DFT results

1. lithium niobite (LiNbO<sub>2</sub>), Ir-on-Li substitution, 5.56% Ir substitution: HSE06 theoretical max. energy gap near E<sub>F</sub> 2.270 eV, theoretical ε(lowest unoccupied) − ε(highest occupied) 2.270 eV, net spin magnetisation per cell 2 Bohr magnetons, largest on-site spin moment 1.465 Bohr magnetons
2. ScWN<sub>3</sub>(010) (space group P2<sub>1</sub>/m), 5.2 Å thin film: HSE06 mean nearest-neighbour distance 1.884 Å, film thickness measured between the outermost atomic centers 3.775 Å, shortest interatomic distance 1.711 Å
3. TiSn<sub>2</sub>PtS<sub>8</sub> (space group P2/m), neutral S vacancy defect (next to 1 Pt and 2 Sn), 24-atom host supercell, chemical potentials taken from the elemental phases: HSE06+D3(BJ) (remark: doubtful: it includes the strain energy of another functional's geometry) energy of formation 2.0 eV
4. TiNiGeSi(100) (space group Pmn2<sub>1</sub>), 7.7 Å thin film: r2SCAN work function φ 4.3 eV
5. MoAs2 (space group C2/m), (010) surface, 9.8 Å film: HSE06 work function φ 4.6 eV
6. KLaFe<sub>2</sub>O<sub>6</sub> (space group P4/mmm), neutral K on the La site, 40 atoms per supercell: HSE06 density of states within about 0.4 eV of the Fermi energy 0.098 states/eV per atom, spin polarization around the Fermi energy 65.24 %, largest on-site spin moment 3.512 Bohr magnetons
7. RbBaBr<sub>3</sub> (space group Pmmn): r2SCAN average volume per atom 41 Å³/atom
8. Rb<sub>4</sub>Au<sub>2</sub>O(010) (space group C2/m), 10.8 Å thin film: vdW-DF-cx theoretical bandgap energy 0.8 eV
9. TaMo<sub>2</sub>Se<sub>6</sub> (space group Cm), ultrathin sheet, 1L nanosheet: vdW-DF2 work function φ 5.6 eV
10. InGaAl4P6 (space group P3m1, trigonal), neutral phosphorus vacancy (site 6 of 6), supercell size: 36 atoms: r2SCAN (remark: doubtful) net spin magnetisation per cell 1 Bohr magnetons
11. cobalt phosphoselenide(010) (space group Pca2<sub>1</sub>), 11.1 Å thin film: r²SCAN+rVV10 valence band maximum below the vacuum level 5.5 eV
12. BaAg<sub>2</sub>GaGe, (100)-oriented film, thickness ≈ 9 Å, indices referred to the ordered cell, Cu substituted for the outermost Ag: r2SCAN work function φ 2.7 eV
13. Ge<sub>4</sub>C(110) (space group C2/m), 3.6 Å thin film: HSE06 (remark: doubtful: it includes the strain energy of another functional's geometry) E<sub>surf</sub> 0.8 J/m^2
14. tripotassium orthovanadate(100) (space group I-42m), 13.9 Å thin film: PET-OMat-S+D3(BJ) (machine-learned potential) E<sub>surf</sub> 0.5 J/m^2
15. Pt<sub>6</sub>Ni<sub>5</sub>Si (space group C2/m): r2SCAN (remark: doubtful: the run may have ended in a false, metastable or unconverged electronic or spin state) density of states within about 0.4 eV of the Fermi energy 0.920 states/eV per atom, spin polarization around the Fermi energy -59.38 %, largest on-site spin moment 0.930 Bohr magnetons
16. Fe<sub>5</sub>Ni<sub>6</sub>Ge, (001)-oriented film, thickness ≈ 10 Å, indices referred to the ordered cell, Co substituted for the outermost Fe: HSE06 density of states within about 0.2 eV of the Fermi energy 0.279 states/eV per atom, spin polarization around the Fermi energy -16.30 %, largest on-site spin moment 3.334 Bohr magnetons
17. Sc5Si3 (space group P63/mcm): PBEsol density of states within about 0.4 eV of the Fermi energy 0.700 states/eV per atom
18. Ti<sub>2</sub>TaNi<sub>2</sub>Al<sub>5</sub>(101) (space group P4/mbm), 7.1 Å thin film: vdW-DF2 (remark: doubtful: it includes the strain energy of another functional's geometry) E<sub>surf</sub> 1.7 J/m^2
19. TiVW (space group P4/nmm), (100) surface, 10.8 Å film: r2SCAN mean nearest-neighbour distance 2.599 Å, film thickness measured between the outermost atomic centers 9.296 Å, shortest interatomic distance 2.480 Å
20. Ba2Mg2ScBi4 (space group C2/m), (001) surface, 21.6 Å film: HSE06 density of states within about 0.2 eV of the Fermi energy 0.199 states/eV per atom
21. MoPt2Si3 (space group Pmc21), Co substituting for Pt (10-fold site), 1 in 8: r2SCAN ΔE<sub>sub</sub> 0.8 eV
22. SrIn2N2 (space group P63/mmc), (11-20) surface, 7.0 Å film: PBEsol theoretical bandgap energy 0.4 eV
23. Zr3TaSe8, P substituting for Se (site 4 of 4) in a sheet, 12.5% P: LDA work function φ 5.8 eV
24. InGa<sub>3</sub>Se<sub>4</sub> (space group Pmm2), neutral Ga on the In site, 32-atom host supercell, chemical potentials taken from the elemental phases: TM (remark: doubtful: it includes the strain energy of another functional's geometry) energy of formation -0.1 eV
25. TiVO<sub>4</sub> (space group P2<sub>1</sub>/m): r2SCAN (remark: doubtful) reciprocal of the direction-averaged inverse hole effective mass 5.856 m_e
26. Mg<sub>2</sub>Zn<sub>3</sub>STe<sub>4</sub>(11-20) (space group R3m), 4.3 Å thin film: HSE06 valence band maximum below the vacuum level 6.1 eV
27. NaMg<sub>2</sub>InSe<sub>4</sub>(100) (space group I-42m), 12.5 Å thin film: PBEsol+D3 theoretical smallest direct gap 1.258 eV
28. ZrFeGa<sub>5</sub> (space group P4/mmm), neutral Fe vacancy defect, 28-atom host supercell, chemical potentials taken from the elemental phases: r2SCAN energy of formation 0.4 eV
29. HgC<sub>4</sub>N<sub>2</sub>H<sub>4</sub>Br<sub>2</sub> (space group C2/m), neutral N vacancy defect, 26 atoms per supercell: rVV10 net spin magnetisation per cell 1 Bohr magnetons, largest on-site spin moment 0.105 Bohr magnetons
30. Tl<sub>5</sub>BiTe<sub>4</sub> (space group C2/m): HSE06 shortest interatomic distance 3.137 Å
31. Ni<sub>3</sub>Au<sub>2</sub>In<sub>2</sub> (space group R-3m): r2SCAN cell length a 4.340 Å, lattice constant c 20.23 Å
32. CaCu2GaGe (space group Imm2), (010) surface, 12.2 Å film: MACE-MPA-0 (machine-learned potential) E<sub>surf</sub> 1.0 J/m^2